Simulation summary

1. ordered Hf₀.₅Zr₀.₅O₂ in I4₁/a, neutral hafnium vacancy (V_Hf), vs. pure elements, 24 atoms/cell: SevenNet-0 (machine-learned potential) formation energy 15.78 eV
2. CsCl-type TiRu, neutral titanium vacancy (V_Ti), Ru-rich environment, 32 atoms per supercell: DFT-LDA (remark: doubtful: it includes the strain energy of another functional's geometry) formation energy 2.98 eV
3. KSb₂ in Fd3̄m, neutral oxygen interstitial (Oᵢ), K-rich environment, 24 atoms per supercell: GGA-PBEsol (remark: doubtful: the k-mesh, or the interpolation on it, may be too coarse) formation energy -1.62 eV
4. wurtzite SnC in P63mc, neutral Sn-on-C antisite, 36-atom cell, C-rich: GGA-PBE formation energy 1.30 eV